Calculated properties

crystal	functional	remark	result
O vacancy in amorphous In–Sb–O with a cation ratio In:Sb of 5:1	HSE06	a learned potential made the glass; not checked against measurements; the RPA puts such levels lower in energy; some of its traps are shallow in r2SCAN, and may ionise in a larger cell; leaves out sites that trap nothing; at some sites another trap is over 1 eV lower	standard deviation among sites of the thermodynamic charge transition level (+2/0) 0.35 eV; σ of ε(+2/0) over sites, after any downhill hop at each charge 0.35 eV; standard deviation over sites of the +2/0 transition level, both charges at one site 0.23 eV
extra H atom placed interstitially in amorphous In-Ga-Sn-Zn oxide with In:Ga:Sn:Zn = 2:1:1:2	DD-PBE0	a learned potential made the glass; not checked against measurements	RMS deviation of the transition level E(+1/-1) from its site average (only the hydride considered at q = -1) 0.16 eV
O_i in a-In-Ga-Zn-O (In:Ga:Zn = 4:1:1)	HSE06	a learned potential made the glass; not checked against measurements, and a related check on crystals missed	standard deviation among sites of the thermodynamic charge transition level (0/-2) 0.19 eV; σ[ε(0/-2) − E_V] over sites 0.19 eV
V_O in amorphous In-W-Zn-O (In:W:Zn = 3:1:2 at. ratio)	HISS	a learned potential made the glass; not checked against measurements; single trapped electrons weren't searched, and may be lower in hybrids; some of its traps are shallow in r2SCAN, and may ionise in a larger cell; at some sites another trap is over 1 eV lower	standard deviation among sites of the thermodynamic charge transition level (+2/0) 0.38 eV; σ of ε(+2/0) over sites, after any downhill hop at each charge 0.26 eV